DFT results

R-type WS2/MoS2 heterobilayer (WS2 on top) with AbA CaC stacking, letters run bottom to top, capital letters denote anions, lattice-matched by strain, E_ext = D/ε_0 out of plane, positive upward, no ionic relaxation in the field / DFT (LDA) (remark: not checked against measurements) / out-of-plane electronic polarizability per area over ε0 (slope of the potential step against the field) 10.34 Å